DFT results

Compound; Space group; Case; Method; N(E) within ~0.4 eV of EF [states/eV per atom]
Cu₆Pt; R-3m; neutral copper-site vacancy (site 1 of 3), supercell of 28 atoms; HSE06 hybrid DFT; 0.233